Formula	Case	Method	Remark	Segregation energy at the most favorable segregation site, referenced to the lowest-energy bulk Cu site (negative means segregation is favorable) [eV]
N at the Σ9 (221)[1$\bar{1}$0] symmetric tilt boundary in face-centred cubic Cu	solute coverage of 1.3 nm⁻²	PBEsol	the same calculation in r2SCAN missed its lab check	-0.61